Calculated properties

1. α-cristobalite SiO2(101) with 4.9 single silanols per nm², C atom (in C4H10AlO4; bonded to 3 H and Al) of the adsorbed product of the step O-AlMe(OiPr)* + O3 → O-AlMe(OCMe2-OOOH)* (earlier: AlMe2(OiPr) monomer binds at O-H and loses Me as CH4), coverage 0.61 per nm²: PBEsol ΔSCF on r2SCAN+rVV10 geometries (remark: not checked against measurements; the product may have lower forms) ΔBE(C 1s) vs. C bonded to 3 H and Al in AlMe2(OiPr)(g) -0.62 eV